CuAu-ordered Ga0.5Al0.5As (P-4m2), neutral arsenic vacancy defect, 32-atom supercell, elemental reference states | PET-OMat-S+D3(BJ) (machine-learned potential) | ΔEf: 3.39 eV
CdCuGeO4 (Pmc2_1) | MACE-MPA-0 (machine-learned potential) | Debye temperature ΘD from the average sound velocity: 357.9 K
ordered In0.5Al0.5N (R3m), lead dopant on an aluminum site, substituted fraction x = 1/7 | PBE+D3(BJ) (remark: doubtful) | total spin magnetic moment of the cell: 0.926 μB
A-type Y2O3 (P-3m1), N substituting for O (6-fold site), 16.7% N | DFT-PBE | total spin magnetic moment of the cell: 1 μB | largest single-site spin moment (m_max): 0.516 μB
(11-20)-oriented ordered Ge0.75Si0.25 surface (R3m), d_slab = 11.8 Å, hydrogen termination | HSE06@PBE | calculated minimum vertical band gap: 1.496 eV
strontium subnitride (Sr2N) (R-3m), (11-20) slab, 3.8-Å-thick slab | r²SCAN+D3(BJ) (remark: doubtful) | near-Fermi-level density of states (DOS, window half-width ≈ 0.2 eV): 0.321 states/eV per atom
Hf2ZrS6 (C2/m) | PET-OMAD-S+D3(BJ) (machine-learned potential) | GH: 32.91 GPa | Young's modulus (Voigt–Reuss–Hill average): 80.83 GPa
(10-10)-oriented hexagonal zinc telluride surface (P6_3mc), 15.1-Å-thick slab | bond-order (force field) | surface energy per unit area: 0.64 J/m²; vs measured: ZnTe (F-43m): surface energy = 0.56 J/m² ((110) face, fracture energy, fracture experiments)
ScInGeSiO7 (P1) | DFT-PBEsol | hole eff. mass (directional harmonic avg.): 2.012 mₑ | mixing energy relative to In2GeSiO7 and Sc2GeSiO7 in the Cm structure: 2.440 meV atom⁻¹
(110)-oriented CsCl-type iron monoaluminide surface, 8.1-Å-thick slab | DFT-PBE | average nearest-neighbour interatomic distance: 2.511 Å | slab thickness between the outermost nuclei: 6.610 Å | minimum atomic pair distance r_min: 2.501 Å
(11-20)-oriented ordered Ga0.75Al0.25As surface (R3m), 10.0-Å-thick slab | HSE06+D3(BJ)-ATM | calculated minimum vertical band gap: 1.768 eV; vs measured: Ga0.75Al0.25As (alloy, F-43m): band gap = 1.81 eV (film, 300 K, direct, reflectivity)
InAl3N4 (P3m1), neutral In vacancy, 32-atom cell | DFT-r2SCAN (remark: doubtful) | total spin magnetic moment of the cell: 3 μB